Mo2S7SeTa2 (space group No. 156), under biaxial strain of +1.5% in the (0001) plane by PBE+D3(BJ) → strain normal to the (0001) plane -0.407 %
Lu (space group P63/mmc), +3% biaxial strain in the (0001) plane by r²SCAN → strain normal to the (0001) plane -1.197 %
CGe2Si3 (space group No. 156), under biaxial strain of +1.5% in the (0001) plane by GGA-PBEsol → strain normal to the (0001) plane -0.588 %
MoN5W4 (space group No. 187), under biaxial strain of +2% in the (0001) plane by GGA-PBEsol → strain normal to the (0001) plane -1.312 %
CdGeMgO6Si (space group No. 146), under biaxial strain of +0.75% in the (0001) plane by GGA-PBE → strain normal to the (0001) plane -0.444 %
AlBiO3 (space group No. 160), under biaxial strain of -1% in the (0001) plane by GGA-PBE → strain normal to the (0001) plane 0.244 %
tellurium-I, under biaxial strain of +2.4% in the (0001) plane by PBE+D3(BJ) → strain normal to the (0001) plane -1.829 %
Al3AsNP (space group No. 156), under biaxial strain of -2.4% in the (0001) plane by GGA-PBEsol → strain normal to the (0001) plane 1.444 %
AlC2InTi4 (space group No. 187), under biaxial strain of -1.5% in the (0001) plane by GGA-PBEsol → strain normal to the (0001) plane 0.704 %
MoS4W (space group No. 187), under biaxial strain of +4.5% in the (0001) plane by PBE+D3(BJ) → strain normal to the (0001) plane -1.395 %
Ti3NbN4 (space group R-3m), +3% biaxial strain in the (0001) plane by GGA-PBEsol → strain normal to the (0001) plane -2.431 %
FeCo3S8 (space group R-3), -1% biaxial strain in the (0001) plane by GGA-PBE → strain normal to the (0001) plane 0.673 %